DFT results

With r²SCAN+rVV10, with faces that a learned potential relaxed and DFT didn't, we obtain for CuGaTeSe (space group I212121) an E$_{form}$ of a 5 nm particle from MLFF-relaxed slabs not re-relaxed in DFT of -0.315 eV/atom.

Calculations on tetragonal N4 Na1 (space group I4$_1$/amd, #141) (face: (0 0 1)) with r²SCAN+rVV10, with faces that a learned potential relaxed and DFT didn't yield an E$_{form}$ of a 5 nm particle from MLFF-relaxed slabs not re-relaxed in DFT of -0.107 eV/atom.

With r²SCAN, with faces that a learned potential relaxed and DFT didn't, we obtain for cubic Mg1 Rh2 V1 (space group Fm$\bar{3}$m, #225) an E$_{form}$ of a 5 nm particle from MLFF-relaxed slabs not re-relaxed in DFT of -0.221 eV/atom.

With r²SCAN, with faces that a learned potential relaxed and DFT didn't, we obtain for tetragonal Ga1 P3 Si2 (space group P4/m, #83) an E$_{form}$ of a 5 nm particle from MLFF-relaxed slabs not re-relaxed in DFT of -0.046 eV/atom.

With PBEsol, with faces that a learned potential relaxed and DFT didn't, we obtain for cubic Al1 Cu2 Tb1 (space group Fm$\bar{3}$m, #225) (face: (1 0 0)) an E$_{form}$ of a 5 nm particle from MLFF-relaxed slabs not re-relaxed in DFT of -0.159 eV/atom.

Calculations on LiZr3Zn2N (space group Fd-3m) with r²SCAN, with faces that a learned potential relaxed and DFT didn't yield an E$_{form}$ of a 5 nm particle from MLFF-relaxed slabs not re-relaxed in DFT of -0.516 eV/atom.

With r²SCAN+rVV10, with faces that a learned potential relaxed and DFT didn't, we obtain for tetragonal tin (space group P4$_3$2$_1$2, #96) an E$_{form}$ of a 5 nm particle from MLFF-relaxed slabs not re-relaxed in DFT of 0.224 eV/atom.

Calculations on tetragonal As4 Co2 Fe3 (space group P4$_2$/m, #84) with r²SCAN, with faces that a learned potential relaxed and DFT didn't yield an E$_{form}$ of a 5 nm particle from MLFF-relaxed slabs not re-relaxed in DFT of 0.048 eV/atom.

With r²SCAN+rVV10, with faces that a learned potential relaxed and DFT didn't, we obtain for rhombohedral Cu15 I1 Sn16 (space group R$\bar{3}$m, #166) an E$_{form}$ of a 5 nm particle from MLFF-relaxed slabs not re-relaxed in DFT of 0.114 eV/atom.

With r²SCAN, with faces that a learned potential relaxed and DFT didn't, we obtain for tetragonal I1 Pd5 Zn1 (space group P4/mmm, #123) (face: (0 0 1)) an E$_{form}$ of a 5 nm particle from MLFF-relaxed slabs not re-relaxed in DFT of -0.006 eV/atom.

Calculations on orthorhombic As3 Ca1 Na2 Ta1 (space group Pnma, #62) with r²SCAN, with faces that a learned potential relaxed and DFT didn't yield an E$_{form}$ of a 5 nm particle from MLFF-relaxed slabs not re-relaxed in DFT of -0.626 eV/atom.

Calculations on tetragonal Cs1 Ga4 Ir1 Sb2 (space group P4/mmm, #123) (face: (0 0 1)) with r²SCAN, with faces that a learned potential relaxed and DFT didn't yield an E$_{form}$ of a 5 nm particle from MLFF-relaxed slabs not re-relaxed in DFT of -0.265 eV/atom.

Calculations on monoclinic Bi7 La1 Se12 (space group P2$_1$/m, #11) (face: (2 0 -1)) with r²SCAN+rVV10, with faces that a learned potential relaxed and DFT didn't yield an E$_{form}$ of a 5 nm particle from MLFF-relaxed slabs not re-relaxed in DFT of -0.558 eV/atom.

With r²SCAN+U, with faces that a learned potential relaxed and DFT didn't, we obtain for 2H-BaMnO3 (space group P63/mmc) an E$_{form}$ of a 5 nm particle from MLFF-relaxed slabs not re-relaxed in DFT of -2.431 eV/atom.

With r²SCAN+rVV10, with faces that a learned potential relaxed and DFT didn't, we obtain for rhombohedral Na2 Si5 Sr4 Zn5 (space group R3m, #160) an E$_{form}$ of a 5 nm particle from MLFF-relaxed slabs not re-relaxed in DFT of -0.293 eV/atom.

Calculations on Mg5Hg3 (space group P63/mcm) (face: (0 0 1)) with r²SCAN, with faces that a learned potential relaxed and DFT didn't yield an E$_{form}$ of a 5 nm particle from MLFF-relaxed slabs not re-relaxed in DFT of -0.086 eV/atom.

Calculations on hexagonal Cu3 O19 Ta7 (space group P6$_3$/m, #176) with PBEsol, with faces that a learned potential relaxed and DFT didn't yield an E$_{form}$ of a 5 nm particle from MLFF-relaxed slabs not re-relaxed in DFT of -2.348 eV/atom.

Calculations on CaGeAs (space group P4/nmm) with r²SCAN+rVV10, with faces that a learned potential relaxed and DFT didn't yield an E$_{form}$ of a 5 nm particle from MLFF-relaxed slabs not re-relaxed in DFT of -0.659 eV/atom.

With r²SCAN+rVV10, with faces that a learned potential relaxed and DFT didn't, we obtain for tetragonal Pr2 Se2 Te1 (space group I$\bar{4}$2d, #122) an E$_{form}$ of a 5 nm particle from MLFF-relaxed slabs not re-relaxed in DFT of -1.843 eV/atom.

Calculations on tetragonal C1 Fe2 La1 Si2 (space group I4/mmm, #139) (face: (0 0 1)) with PBEsol, with faces that a learned potential relaxed and DFT didn't yield an E$_{form}$ of a 5 nm particle from MLFF-relaxed slabs not re-relaxed in DFT of -0.184 eV/atom.

Calculations on cubic lead(IV) sulfide (space group Pa$\bar{3}$, #205) with rev-vdW-DF2, with faces that a learned potential relaxed and DFT didn't yield an E$_{form}$ of a 5 nm particle from MLFF-relaxed slabs not re-relaxed in DFT of -0.270 eV/atom.

Calculations on rutile molybdenum dioxide (face: (0 0 1)) with r²SCAN, with faces that a learned potential relaxed and DFT didn't yield an E$_{form}$ of a 5 nm particle from MLFF-relaxed slabs not re-relaxed in DFT of -1.895 eV/atom.

Calculations on rhombohedral F1 I1 Pt2 Sb2 Sr3 (space group R3m, #160) with r²SCAN+rVV10, with faces that a learned potential relaxed and DFT didn't yield an E$_{form}$ of a 5 nm particle from MLFF-relaxed slabs not re-relaxed in DFT of -1.525 eV/atom.

Calculations on hexagonal Cu1 Mg1 P1 (space group P$\bar{6}$2m, #189) with PBEsol, with faces that a learned potential relaxed and DFT didn't yield an E$_{form}$ of a 5 nm particle from MLFF-relaxed slabs not re-relaxed in DFT of -0.340 eV/atom.

Calculations on tetragonal Ga1 O5 Re1 (space group I$\bar{4}$, #82) with r²SCAN, with faces that a learned potential relaxed and DFT didn't yield an E$_{form}$ of a 5 nm particle from MLFF-relaxed slabs not re-relaxed in DFT of -1.697 eV/atom.

Calculations on rhombohedral Ba3 Na1 O6 Ta1 (space group R$\bar{3}$c, #167) with r²SCAN, with faces that a learned potential relaxed and DFT didn't yield an E$_{form}$ of a 5 nm particle from MLFF-relaxed slabs not re-relaxed in DFT of -2.853 eV/atom.

With r²SCAN, with faces that a learned potential relaxed and DFT didn't, we obtain for ilmenite-type nickel titanate an E$_{form}$ of a 5 nm particle from MLFF-relaxed slabs not re-relaxed in DFT of -2.363 eV/atom.

With r²SCAN, with faces that a learned potential relaxed and DFT didn't, we obtain for tetragonal Er2 Ru1 Si1 Sn2 Te1 (space group P4/nmm, #129) an E$_{form}$ of a 5 nm particle from MLFF-relaxed slabs not re-relaxed in DFT of -0.682 eV/atom.

Calculations on trigonal Cs2 In5 Pd3 Rb1 (space group P$\bar{3}$m1, #164) with r²SCAN+rVV10, with faces that a learned potential relaxed and DFT didn't yield an E$_{form}$ of a 5 nm particle from MLFF-relaxed slabs not re-relaxed in DFT of -0.272 eV/atom.

Calculations on Li2Ni5O6 (space group P-3m1) with r²SCAN+U+rVV10, with faces that a learned potential relaxed and DFT didn't yield an E$_{form}$ of a 5 nm particle from MLFF-relaxed slabs not re-relaxed in DFT of -1.317 eV/atom.

Calculations on orthorhombic Pd33 Se4 (space group Amm2, #38) with r²SCAN+rVV10, with faces that a learned potential relaxed and DFT didn't yield an E$_{form}$ of a 5 nm particle from MLFF-relaxed slabs not re-relaxed in DFT of 0.093 eV/atom.

With r²SCAN+U, with faces that a learned potential relaxed and DFT didn't, we obtain for Ruddlesden-Popper Sr$_3$Fe$_2$O$_6$ an E$_{form}$ of a 5 nm particle from MLFF-relaxed slabs not re-relaxed in DFT of -2.434 eV/atom.